{"formula": "strontium silicide SrSi", "sg": "I41/acd", "xc": "r²SCAN", "calculated density [g/cm3]": 3.43, "cohesive energy (E_coh) [eV/atom]": 3.66, "Fermi-level density of states [per eV per atom]": 0.022, "experimental value": "SrSi (CrB type (CaSi isotype), Cmcm): density 3.47 g/cm³ (single crystal, X-ray density)"}
{"formula": "copper platinum oxide CuPtO2", "sg": "Pmmm", "case": "(101) facet", "xc": "RPBE", "RPBE adsorption energy of CO [eV]": -0.58}
{"formula": "Cd4AuAl(BF4)4F12", "sg": "P-1", "xc": "r²SCAN+rVV10", "calculated electronic band gap [eV]": 1.88}
{"formula": "LaZr2Pt", "sg": "P42/n", "xc": "r²SCAN", "calculated density [g/cm3]": 8.59, "energy relative to competing phases [meV per atom]": 192, "cohesive energy (E_coh) [eV/atom]": 5.74, "Fermi-level density of states [per eV per atom]": 0.98}
{"formula": "Cu6Al7GeO15(OH)", "sg": "Pm", "xc": "r²SCAN+U+rVV10", "net spin moment [Bohr magnetons per atom]": 0.00}
{"formula": "lanthanum magnesium nickel oxide La47MgNi15O", "sg": "Cm", "xc": "r²SCAN", "calculated density [g/cm3]": 6.40, "energy relative to competing phases [meV per atom]": 29, "cohesive energy (E_coh) [eV/atom]": 4.28, "Fermi-level density of states [per eV per atom]": 1.00}
{"formula": "potassium niobium oxide KNb5O8", "sg": "P4/m", "xc": "r²SCAN, with faces that a learned potential relaxed and DFT didn't", "5 nm particle formation energy from slabs optimized with a machine learning potential rather than DFT [eV/atom]": -2.420}
{"formula": "cesium tantalum niobium antimonide CsTa28Nb16Sb8", "sg": "P4/mmm", "case": "(001) facet", "xc": "r²SCAN", "surface energy γ [J/m^2]": 0.13}
{"formula": "NaW3C2N2", "sg": "P63/mmc", "xc": "r²SCAN", "incompressibility [GPa]": 249}
{"formula": "ordered Rb2Ba0.5Ca0.5H4", "sg": "Pmna", "xc": "r²SCAN", "electronic dielectric permittivity ε_el (r2SCAN meta-GGA)": 2.80}
{"formula": "Ag2Ta4O11", "sg": "R-3c", "xc": "r²SCANh", "volume [Å³/atom]": 12.0}
{"formula": "B2O3", "sg": "Ia-3", "case": "(100) surface", "xc": "r²SCAN", "valence band maximum below the vacuum level [eV]": 8.15}